{"formula": "Na11Ni5O16", "sg": "Cm", "xc": "r²SCAN+U", "E_f [eV/atom]": -1.2}
{"formula": "tetragonal niobium tetrafluoride", "sg": "I4/mmm", "xc": "r²SCAN+rVV10", "E_f [eV/atom]": -3.3}
{"formula": "tetragonal YPS", "sg": "P4/nmm", "xc": "r2SCAN meta-GGA", "E_f [eV/atom]": -1.7}
{"formula": "orthorhombic Cu₂PdCl₄", "sg": "Cmce", "xc": "HSE06 hybrid DFT", "E_f [eV/atom]": -0.6}
{"formula": "S2O3Cl4", "sg": "P-1", "xc": "r²SCAN+D4", "E_f [eV/atom]": -0.7}
{"formula": "half-Heusler LiCaAs", "xc": "r²SCAN+rVV10", "E_f [eV/atom]": -1.1}
{"formula": "Ba2SiS4", "sg": "Ama2", "xc": "r2SCAN meta-GGA", "E_f [eV/atom]": -1.8}
{"formula": "orthorhombic magnesium tetraboride", "sg": "Pnma", "measured": "formation enthalpy = -25.1 kcal/mol (298 K, high-temperature equilibrium)", "xc": "r²SCAN+rVV10", "E_f [eV/atom]": -0.2}
{"formula": "orthorhombic Gd₂MoO₆", "sg": "Ccce", "xc": "r²SCAN+rVV10", "E_f [eV/atom]": -3.2}
{"formula": "AgCrZrSe4", "sg": "Imma", "xc": "r2SCAN meta-GGA", "E_f [eV/atom]": -1.0}
{"formula": "AgAuS", "sg": "Cmcm", "xc": "r²SCAN+rVV10", "E_f [eV/atom]": -0.1}
{"formula": "tetragonal Na₃PdH₅", "sg": "P4/mbm", "xc": "r2SCAN meta-GGA", "E_f [eV/atom]": -0.3}
{"formula": "cubic AgPbO₃", "sg": "Im3̄", "xc": "r2SCAN meta-GGA", "E_f [eV/atom]": -0.6}
{"formula": "orthorhombic LiCu₃O₂", "sg": "Ibam", "xc": "r2SCAN meta-GGA", "E_f [eV/atom]": -0.9}
{"formula": "CsGdTe4", "sg": "P4/nbm", "xc": "r2SCAN meta-GGA", "E_f [eV/atom]": -1.1}
{"formula": "rhombohedral Na₂Sr₂NI₃", "sg": "R3̄m", "xc": "r2SCAN meta-GGA", "E_f [eV/atom]": -1.4}
{"formula": "hexagonal Y₂FeRh₃", "sg": "P6₃/mmc", "xc": "r2SCAN meta-GGA", "E_f [eV/atom]": -0.6}
{"formula": "tetragonal TlIBr", "sg": "I4/mmm", "xc": "r²SCAN+rVV10", "E_f [eV/atom]": -0.6}
{"formula": "Re2H", "sg": "P-3m1", "xc": "DFT (PBE)", "E_f [eV/atom]": 0.0}
{"formula": "monoclinic OsPTe", "sg": "P2₁/c", "xc": "DFT (PBE)", "E_f [eV/atom]": -0.4}
{"formula": "hexagonal Ca₃MnN₃H", "sg": "P6₃/m", "xc": "r2SCAN meta-GGA", "E_f [eV/atom]": -1.0}
{"formula": "monoclinic Fe₆O₅Cl₈", "sg": "C2/m", "xc": "r²SCAN+U", "E_f [eV/atom]": -1.3}
{"formula": "Li5AsSe", "sg": "R3m", "xc": "r²SCAN+rVV10", "E_f [eV/atom]": -1.0}
{"formula": "hexagonal LiSrSb", "sg": "P6₃/mmc", "xc": "LAK", "E_f [eV/atom]": -1.0}